Calculated properties

r2SCAN50 predicts that Na6AgAuO2 in P-6m2 has a volume of 23.7 Å³/atom.